DFT results

Compound & Space group & Functional & L* value & a* & CIELAB b* & CIE 1976 a,b chroma \\
\hline
Zn$_{4}$Ni$_{2}$La$_{3}$ & C2/m, No. 12 & r2SCAN meta-GGA & 82 & 2 & -1 & 2 \\
ScHfRhGa & P4mm & r2SCAN meta-GGA & 76 & 1 & 3 & 3 \\
CuHfBaAs$_{3}$ & Cmcm, No. 63 & r2SCAN meta-GGA & 66 & 3 & -2 & 4 \\
Al$_{4}$Ru$_{5}$Si & P4/mmm, No. 123 & r2SCAN meta-GGA & 58 & 10 & -13 & 17 \\
ScMgAg3 & Cmcm & r2SCAN meta-GGA & 78 & 1 & 7 & 7 \\
PdRh$_{2}$Y$_{4}$ & R$\bar{3}$m, No. 166 & r2SCAN meta-GGA & 77 & 0.00 & 13 & 13 \\
BiSrAs & Cmcm, No. 63 & r²SCAN+rVV10 & 82 & -3 & 17 & 17 \\
Ag$_{4}$Ba$_{3}$As$_{4}$ & Immm, No. 71 & r²SCAN+rVV10 & 71 & -4 & -3 & 5 \\
Zn$_{2}$Pd$_{2}$Y & P2$_{1}$/m, No. 11 & r2SCAN meta-GGA & 77 & 7 & 12 & 14 \\
Ti5Al2C3 & R-3m & r2SCAN meta-GGA & 73 & 2 & -2 & 2 \\
Al$_{2}$Ga$_{4}$Mg$_{3}$ & C2/m, No. 12 & r2SCAN meta-GGA & 85 & -3 & -4 & 5 \\
Rh$_{2}$NiY$_{3}$ & P4/mmm, No. 123 & r2SCAN meta-GGA & 71 & 7 & 6 & 10 \\
ThCr2Si2-type Co$_{2}$SrSi$_{2}$ & - & r2SCAN meta-GGA & 72 & 0.00 & 5 & 5 \\
Ga$_{8}$Ag$_{3}$Y$_{3}$ & Immm, No. 71 & r2SCAN meta-GGA & 82 & 0.00 & 1 & 1 \\
Ta4W3Pt & Pmmm & r2SCAN meta-GGA & 83 & 0.00 & 7 & 7 \\
CaP$_{3}$ (calcium triphosphide) & C2/m, No. 12 & r2SCAN meta-GGA & 66 & 0.00 & -4 & 4 \\
Nb$_{2}$Ra$_{3}$S$_{7}$ & I4/mmm, No. 139 & r²SCAN+rVV10 & 59 & -3 & -11 & 11 \\
AgRhMg$_{3}$ & Cmcm, No. 63 & r2SCAN meta-GGA & 78 & 8 & 0.00 & 8 \\
AlNi$_{5}$Sc$_{2}$B$_{2}$ & P4/mbm, No. 127 & r2SCAN meta-GGA & 71 & 4 & 3 & 6 \\
NiCu$_{2}$Te$_{3}$ & P2$_{1}$/m, No. 11 & r²SCAN+rVV10 & 75 & 5 & 21 & 22 \\
AuPd$_{6}$La & P4/mmm, No. 123 & r2SCAN meta-GGA & 75 & 1 & -8 & 8 \\
CuMgSc$_{4}$ & P4/mmm, No. 123 & r2SCAN meta-GGA & 78 & -4 & 4 & 5 \\
In$_{6}$LaSr & Pmm2, No. 25 & r2SCAN meta-GGA & 84 & -1 & 1 & 1 \\
hexagonal tantalum disilicide & - & r2SCAN meta-GGA & 76 & -2 & -3 & 4 \\
AlEr & Pbcm, No. 57 & r2SCAN meta-GGA & 79 & 1 & 4 & 4 \\
Cu$_{2}$TiZr & P4/mmm, No. 123 & r2SCAN meta-GGA & 76 & 1 & 7 & 7 \\
Zn$_{5}$IrY$_{6}$ & Cmmm, No. 65 & r2SCAN meta-GGA & 74 & 0.00 & 1 & 1 \\
Ti$_{3}$Se & I$\bar{4}$, No. 82 & r2SCAN meta-GGA & 79 & 0.00 & 4 & 4 \\
Zn$_{4}$MgLa$_{2}$Ge$_{3}$ & P$\bar{4}$m2, No. 115 & r2SCAN meta-GGA & 78 & -1 & -1 & 1 \\
In$_{2}$Cu$_{2}$PtIrTi$_{2}$ & P$\bar{4}$m2, No. 115 & r2SCAN meta-GGA & 75 & 3 & 8 & 8 \\
Zn$_{5}$Mg$_{7}$Ba & Imm2, No. 44 & r2SCAN meta-GGA & 91 & -1 & 2 & 2 \\
YNi2Sn2 & I4/mmm & r2SCAN meta-GGA & 69 & -5 & 0.00 & 5 \\